Computed values

Calculations on Ca2CoAl4Ge2 [I4/mmm, tetragonal] with r2SCAN yield a density of states at the Fermi level of 0.23 per eV per atom.

With r2SCAN, we obtain for Sr3Al4Si2 [C2/m, monoclinic] a CIELAB lightness of 71, a CIELAB a* (+ red, − green) of 0.00, a CIE b* of 0.00 and a CIE 1976 a,b chroma of 0.00.

Calculations on LiCuI2 [I-42d, tetragonal] with r2SCAN+rVV10 yield a m*_DOS (electrons) of 0.28 m_0, a conduction band effective density of states N_c at 300 K of 3.7e+18 cm⁻³, an energy offset of the second conduction band from the first of 0.41 eV, a hole effective mass m_p* of 1.6 m_0, an effective hole mass for density of states calculations of 2.3 m_0 and an effective density of states in the valence band at 300 K of 9e+19 cm⁻³.

Calculations on Ba3RhAg [P21/m, monoclinic] with r2SCAN yield an average volume per atom of 39.9 Å^3/atom.